1. an O vacancy near the interface of amorphous Al2O3 on amorphous InGaZn4O7, 6.7 Å into the amorphous InGaZn4O7 from interface 2, at a site bonded to 1 Ga + 1 In + 1 Zn: HSE (remark: one site in one model; shallow levels aren't counted; a lower structure may be missing) most stable defect charge state with the Fermi energy at the amorphous InGaZn4O7 valence-band edge 2 e, stable defect charge for the Fermi level at the bottom of the conduction band of amorphous InGaZn4O7 0.00 e
2. O vacancy with 2 of its neighboring O swapped for 2 N, near the a-HfO2/a-InGaZn4O7 interface, 0.6 Å into the amorphous InGaZn4O7 from interface 1: r²SCAN (remark: one site in one model; shallow levels aren't counted; the defect moves or rebonds away from this site; includes a wider rearrangement of the stack) most stable defect charge state with the Fermi energy at the amorphous InGaZn4O7 valence-band edge 4 e, stable defect charge for the Fermi level at the bottom of the conduction band of amorphous InGaZn4O7 2 e